First-principles data

* β-Ga2O3 (C2/m), N on O's site next to a vacancy of O, on the O site with 4 Ga neighbours at a mean 2.01 Å and the O site with 3 Ga neighbours at a mean 1.87 Å, net spin 0 μB at charge +3 and 1 μB at charge +2: HISS (remark: the pair isn't bound at some charges) generalized coordinate change ΔQ, charge states +3/+2 4.47 amu^½ Å, largest atomic displacement between the +3 and +2 charge states 0.59 Å
* diamond cubic Si (Fd-3m), C on Si's site next to N on Si's site, net spin 1 μB at charge 0 and 0 μB at charge -1: HISS generalized coordinate change ΔQ, charge states 0/-1 0.94 amu^½ Å, largest atomic displacement between the 0 and -1 charge states 0.07 Å
* zinc oxide (ZnO), V_Zn–Cu_Zn pair, net spin 2 μB at charge -1 and 1 μB at charge -2, in a metastable form at charge -1: DD-r2SCAN generalized coordinate change ΔQ, charge states -1/-2 2.73 amu^½ Å, largest atomic displacement between the -1 and -2 charge states 0.23 Å
* C (Fd-3m), Y on C's site, net spin 0 μB at charge +1 and 1 μB at charge 0: DFT-r2SCAN (remark: the spin is unsure; may be a broken-symmetry spin state) generalized coordinate change ΔQ, charge states +1/0 0.42 amu^½ Å, largest atomic displacement between the +1 and 0 charge states 0.04 Å
* corundum (alumina), V_O–Y_Al pair, net spin 1 μB at charge +1 and 0 μB at charge 0: HISS generalized coordinate change ΔQ, charge states +1/0 1.62 amu^½ Å, largest atomic displacement between the +1 and 0 charge states 0.18 Å
* aluminum substituting for indium near the interface of amorphous Al2O3 on amorphous In3GaZn2O8, 2.3 Å into the amorphous In3GaZn2O8 from interface 1, at a site bonded to 5 O: DFT-HSE06 (remark: one site in one model; involves a charge at which the stack's own anions bond to each other; this method missed its lab check; includes rebonding) offset ΔQ of the potential energy minima in the configuration coordinate diagram, +2/0 14.1 amu^½ Å
* germanium (Ge), N_Ge–B_Ge pair, net spin 2 μB at charge -2 and 1 μB at charge -3: DFT-HSE06 (remark: one charge is never the lowest (negative U); the spin is unsure; it has rearranged away from the named sites; the pair isn't bound at some charges) generalized coordinate change ΔQ, charge states -2/-3 2.84 amu^½ Å, largest atomic displacement between the -2 and -3 charge states 0.36 Å
* beta-silicon nitride, Ta_i center, net spin 3 μB at charge +2 and 2 μB at charge +1: DD-r2SCAN generalized coordinate change ΔQ, charge states +2/+1 0.98 amu^½ Å, largest atomic displacement between the +2 and +1 charge states 0.09 Å
* 4H-silicon carbide, V_Si–Mg_Si pair, on the quasi-cubic site of Si and the quasi-cubic site of Si, net spin 1 μB at charge -1 and 2 μB at charge -2, in a metastable form at charge -2: HISS (remark: the same atoms are lower as another defect; may be a broken-symmetry spin state; the spin is unsure; the pair isn't bound at some charges) generalized coordinate change ΔQ, charge states -1/-2 1.51 amu^½ Å, largest atomic displacement between the -1 and -2 charge states 0.26 Å
* ordered Hf0.5Zr0.5O2 (Pc, No. 7), N_O center, on the O site with 2 Hf + 1 Zr neighbours at a mean 2.11 Å, net spin 0 μB at charge +1 and 1 μB at charge 0: DD-r2SCAN (remark: one charge is never the lowest (negative U)) generalized coordinate change ΔQ, charge states +1/0 6.09 amu^½ Å, largest atomic displacement between the +1 and 0 charge states 0.84 Å
* wurtzite GaN (P63mc), Zn on Ga's site next to a vacancy of N, net spin 1 μB at charge +1 and 0 μB at charge 0: HISS (remark: one charge is never the lowest (negative U)) generalized coordinate change ΔQ, charge states +1/0 3.72 amu^½ Å, largest atomic displacement between the +1 and 0 charge states 0.27 Å
* IGZO (InGaZnO4) (P2/m, No. 10), V_Zn–Sn_Ga pair, with its cations ordered, net spin 1 μB at charge 0 and 0 μB at charge -1: DD-r2SCAN (remark: one charge is never the lowest (negative U)) generalized coordinate change ΔQ, charge states 0/-1 2.76 amu^½ Å, largest atomic displacement between the 0 and -1 charge states 0.12 Å